First-principles data

| formula | symmetry | case | functional | remark | result |
|---|---|---|---|---|---|
| Bi2MnSnS6 | P21/c | - | r²SCAN+rVV10 | - | formation energy -0.58 eV/atom |
| Li4SbN3 | Ibca | (112) surface | r2SCAN meta-GGA | - | surface energy 1.25 J/m2 |
| TiSi2N4 | R-3m | - | r2SCAN meta-GGA | - | volume 10.5 Å³/atom |
| Fe2AlVO6 | P1 | - | r²SCAN+U | the magnetic order is undecided | largest atomic moment 3.85 μB; magnetisation 0.00 T |